Calculated properties

crystal, symmetry, case, lab value, method, theoretical energy band gap [eV]
GaInO2, "P3m1, no. 156", "2D slab, layer count 1", -, PBE+D3(BJ), 0.00
Al4GaSb5, "Imm2, no. 44", -, "Al0.8Ga0.2Sb (alloy, F-43m): band gap = 1.49 eV (300 K, cast ingot, p-type 8.6e17 to 2.8e18 cm-3, optical)", AM05, 1.03
O3-type NaCrS2, R-3m, -, -, LDA, 0.77
PtSnSSe3, "Pm, no. 6", "2D slab, 4 monolayers", -, PBE+D3(BJ), 0.27
brannerite-type CdV2O6, C2/m, "(010) surface, 7.1 Å film", -, HSEsol, 3.60
SnSiGeN4, "P21/m, no. 11", -, -, HSE06@PBE, 3.16
GaAl2PAs2, "P1, no. 1", -, -, GGA-PBEsol, 1.27
D022 Al3Ti(1 0 0) surface, -, 11.5 Å thick, "bulk Al3Ti (phase not stated): band gap = 0 eV (metallic, no gap)", GGA-PBE, 0.00